With PET-MAD-S 1.6 (machine-learned potential), we obtain for Sc4Ga2N [I4/mmm] a single-crystal elastic constant C44 of 37.71 GPa and a Poisson's ratio (Voigt–Reuss–Hill average) of 0.245.